Computed values

[r²SCAN] Rb4PbMg3F12 (Im-3m): mean Bader basin volume (Rb) = 23.3 Å³, mean Bader basin volume (Pb) = 18.8 Å³, mean Bader basin volume (Mg) = 4.7 Å³, mean Bader basin volume (F) = 15.0 Å³
[r²SCAN] Pd2Ag3Au6 (C2/m): states at Fermi level with spin-orbit coupling = 0.31 per eV per atom
[r²SCAN] Sc2NbFe9 (R-3m): electrons per atom (filled shells, Sc 3d) = 2.0, band centre from the Fermi level (filled shells, Sc 3d) = -1.68 eV, electrons per atom (filled shells, Nb 4d) = 4.2, band centre from the Fermi level (filled shells, Nb 4d) = -2.47 eV, electrons per atom (filled shells, Fe 3d) = 6.8, band centre from the Fermi level (filled shells, Fe 3d) = -2.36 eV
[r²SCAN] Sr2CaMg5 (I4/mmm): plasma frequency = 4.30 eV, rms Fermi velocity = 5.38 ×10⁵ m/s, resistivity times mean free path = 15.3 ×10⁻¹⁶ Ω m², lowest plasma frequency = 4.10 eV, highest plasma frequency = 4.40 eV, resistivity times mean free path along best axis = 15.3 ×10⁻¹⁶ Ω m²
[r²SCAN] Hf2TiPtN (P4/mmm): interband ε2 (3 eV) = 12, interband ε2 (5 eV) = 9.9
[r²SCAN] Hf3Zr3CoAl2 (P-62m): hydrostatic bulk modulus = 114 GPa
[r²SCAN] Na3Cr3GeSe8 (R-3m): energy above hull = 16 meV/atom, cohesive energy = 3.45 eV/atom, density = 4.68 g/cm³
[r²SCAN] YNiAl4Ge2 (R-3m): mean Bader charge (Y) = 1.71 e, mean Bader charge (Ni) = -3.81 e, mean Bader charge (Al) = 1.72 e, mean Bader charge (Ge) = -2.38 e
[r2SCAN+U] MgMn6(PO4)6 (P1): formation energy = -2.36 eV/atom
[r²SCAN] Ba2AlGe3 (Pmm2): mean Bader basin volume (Ba) = 29.0 Å³, mean Bader basin volume (Al) = 17.4 Å³, mean Bader basin volume (Ge) = 31.2 Å³
[r²SCAN] Cs4RbPu3O12 (I4/mmm): energy above hull = 10 meV/atom, cohesive energy = 4.80 eV/atom, density = 7.09 g/cm³, formation energy with spin-orbit coupling = -2.502 eV/atom
[r²SCAN] La2PdAl (P4/mmm): formation energy = -0.56 eV/atom
[r²SCAN] Rb3NdTm2O6 (C2/m) (remark: 4f levels left out): calculated band gap = 3.99 eV
[r²SCAN] WCo2Ni (I4/mmm): nearest neighbours (Co–Ni) = 2.53 Å, nearest neighbours (W–Co) = 2.53 Å
[r2SCAN+rVV10] Rb3Nb2Br9 (P63/mmc): density = 4.39 g/cm³
[HSE06] ScSeI (Pmmn): calculated least direct gap = 2.34 eV, calculated band gap with spin-orbit coupling = 2.06 eV, calculated least direct gap with spin-orbit coupling = 2.13 eV